According to rev-vdW-DF2, SiHI2* on Si-terminated Mo3Si(110) (remark: some starts fell apart, so it may be short-lived) has a shortest bond from adsorbate I to surface Mo of 2.98 Å, a shortest bond from adsorbate Si to surface Mo of 2.46 Å, a I-Si bond length within the adsorbate of 2.66 Å and a Si-H bond length within the adsorbate of 1.51 Å.